First-principles data

Within optB88-vdW//r2SCAN+rVV10, RuO4 adsorbed on a full inhibitor layer of butyl(dimethylamino)dimethylsilane (bound by SiMe2(nBu)(NMe2) + H* → SiC6H15* + C2H7N; 2.1 per nm²) on a-SiO2 (4.1 OH/nm²) (lateral cell area: 1.45 nm²) (remark: not checked against measurements; one patch of a glass that a learned potential made; the slab has a lower form) is found to have an energy change on adsorption of the intact molecule (negative if bound) of -0.68 eV.

Within rev-vdW-DF2//r2SCAN+rVV10, H2 adsorbed on TiN(100) (clean surface) (lateral cell area: 1.16 nm²) (remark: not checked against measurements) is found to have an energy change on adsorption of the intact molecule (negative if bound) of -0.12 eV.

Within RPBE//r2SCAN+rVV10, H2 adsorbed on Ru(0001) with a (2×2) overlayer of 0.25 ML O in hcp hollow sites (lateral cell area: 1.01 nm²) (remark: not checked against measurements) is found to have an energy change on adsorption of the intact molecule (negative if bound) of -0.25 eV.

Within r2SCAN+rVV10, MoO2Br2 adsorbed on a full inhibitor layer of aniline (bound by aniline + OH* → C6H6N* + H2O; 4.5 per nm²) on amorphous Al2O3 with 7.2 OH per nm² (1.11 nm² cell) (remark: not checked against measurements; one patch of a glass that a learned potential made; the slab has a lower form) is found to have an energy change on adsorption of the intact molecule (negative if bound) of -0.32 eV.

Within optB88-vdW//r2SCAN+rVV10, MoO2Br2 adsorbed on a full inhibitor layer of acetic acid (bound by AcOH → C2H3O* + O* + ½ H2; 3.9 per nm²), less one molecule per cell, on bare Mo(110) surface (lateral cell area: 1.54 nm²) (remark: not checked against measurements) is found to have an energy change on adsorption of the intact molecule (negative if bound) of -2.80 eV.

Bis(cyclopentadienyl)dimethylhafnium adsorbed on a full inhibitor layer of trimethoxy(propyl)silane (bound by Si(nPr)(OMe)3 + H* → SiC5H13O2* + CH4O; 2.5 per nm²) on a-HfO2 (6.7 OH/nm²) (lateral cell area: 1.19 nm²) was studied in ωB97M-V//r2SCAN+rVV10 (remark: not checked against measurements; one patch of a glass that a learned potential made), where its energy change on adsorption of the intact molecule (negative if bound) equals -0.79 eV.

Within r2SCAN+rVV10, H2O adsorbed on a full inhibitor layer of (dimethylamino)trimethylsilane (bound by SiMe3(NMe2) + H* → SiC3H9* + C2H7N; 2.0 per nm²) on β-phase Si3N4(0001) covered by 6.0 OH and 6.0 NH per nm² (lateral cell area: 1.50 nm²) (remark: this method missed its lab check on layers' densities and losses; the slab has a lower form) is found to have an energy change on adsorption of the intact molecule (negative if bound) of -0.44 eV.

Tricarbonyl(trimethylenemethane)ruthenium adsorbed on a full inhibitor layer of trichloro(propyl)silane (bound by Si(nPr)Cl3 → SiC3H7Cl2* + Cl*; 2.0 per nm²), less one molecule per cell, on bare Cu(111) (1.48 nm² cell) was studied in optB88-vdW//r2SCAN+rVV10 (remark: not checked against measurements), where its energy change on adsorption of the intact molecule (negative if bound) equals -0.64 eV.

(tert-butylimido)tris(dimethylamido)tantalum adsorbed on a full inhibitor layer of butanethiol (bound by BuSH → C4H9* + S* + ½ H2; 2.7 per nm²) on bare W(110) surface (lateral cell area: 1.48 nm²) was studied in optB88-vdW//r2SCAN+rVV10 (remark: not checked against measurements), where its energy change on adsorption of the intact molecule (negative if bound) equals -1.16 eV.

Within r2SCAN+rVV10, tetrakis(dimethylamido)hafnium adsorbed on a full inhibitor layer of acetylacetone (enol) (bound by Hacac → C5H7O2* + ½ H2; 2.4 per nm²) on bare Pt(111) (1.67 nm² cell) (remark: not checked against measurements) is found to have an energy change on adsorption of the intact molecule (negative if bound) of -0.87 eV.